HISS predicts that a 2D slab of boron monoselenide [Fmm2] (1L nanosheet) has an electron affinity of 2.55 eV. HISS predicts that the (001) surface of Gd2Te3 [Pnma] (11.6 Å film) has an electron affinity of 4.20 eV. DFT (r2SCAN) gives Cs3AgF4 (100) [Immm] (t_film = 4.0 Å) an electron affinity of 0.50 eV. vdW-DF-C09 gives HgZnS2 (010) [Pmc2_1] (t_film = 20.7 Å) an electron affinity of 4.61 eV.